First-principles data

| Compound | Space group | Case | Theory | Remark | Result |
|---|---|---|---|---|---|
| MgAu2Bi | P4/mmm | - | HSE06 hybrid DFT | - | density of states within about 0.2 eV of the Fermi level 0.295 states/eV per atom; mean Fermi velocity 10.06 10⁵ m/s |
| TaWB | P4/mbm | - | r²SCAN+SOC | - | density of states within about 0.4 eV of the Fermi level 0.344 states/eV per atom |
| MgAu2AgAl2(10-10) surface | P-3m1 | 7.8-Å-thick slab | N12 | doubtful: it includes the strain energy of another functional's geometry | surface energy 1.20 J/m2 |
| 3R-YCuO2(10-10) surface | - | 7.1-Å-thick slab | DFT (PBEsol) | - | surface energy 1.99 J/m2 |
| ZrNbAlC | P-3m1 | - | MACE-MPA-0 (machine-learned potential) | without LO-TO splitting | highest zone-center phonon frequency 522 cm-1 |
| WSi4C5 | R3m | neutral Si-site vacancy (V_{Si}) (site 2 of 4), 40-atom supercell, referenced to the pure elements | r2SCAN meta-GGA | - | formation energy 6.75 eV |
| 1T-silicon ditelluride | - | substitutional As impurity at the Te site (As_{Te}), 1 out of 36 | HSE06+D3(BJ) | doubtful: it includes the strain energy of another functional's geometry | substitution energy 0.68 eV |
| CoPd4Al5(110) surface | P4/mmm | 6.3-Å-thick slab | HISS | doubtful: it includes the strain energy of another functional's geometry | surface energy 1.53 J/m2 |
| Na2YInI6 | R3 | neutral Na-site vacancy (V_{Na}) (site 2 of 2), 30-atom supercell | HSE06 hybrid DFT | - | mean outward shift of the defect site's first shell of neighbours 0.003 Å; largest shift of a host atom 0.314 Å |
| orthorhombic perovskite bismuth indate(010) surface | Pna2_1 | 8.4-Å-thick slab | r2SCAN meta-GGA | - | calculated band gap 2.99 eV |
| Mg2Cd2STe3 | P1 | substitutional Bi impurity at the Te site (Bi_{Te}) (next to 3 Cd and 1 Mg), 1 out of 12 | LC-ωPBE | doubtful | calculated widest gap near the Fermi level 5.124 eV |
| Pt2Pd8Sn | P-1 | - | DFT (PBEsol) | - | density of states within about 0.4 eV of the Fermi level 1.169 states/eV per atom |
| NaCu3Hg2Ge2S8 | C2 | - | PET-MAD-S 1.6 (machine-learned potential) | - | volume 21.0 Å³/atom |
| YLu2ScO6 | R3 | neutral Lu-site vacancy (V_{Lu}) (site 2 of 2), 30-atom supercell | HSE06 hybrid DFT | - | calculated widest gap near the Fermi level 4.230 eV; calculated gap between filled and empty levels 0.057 eV; net spin moment of the cell 3 μB; largest spin moment on one atom 0.562 μB |
| Ga5Al3Se4S4 | P3m1 | neutral Ga-on-S antisite (Ga_{S}) (site 2 of 4), 48-atom supercell | DFT-LDA | - | net spin moment of the cell 0.932 μB; largest spin moment on one atom 0.110 μB |
| HfTaN2 | P-3m1 | Zr substituting for Hf, 1 in 9 | DFT (PBEsol) | - | density of states within about 0.4 eV of the Fermi level 0.411 states/eV per atom |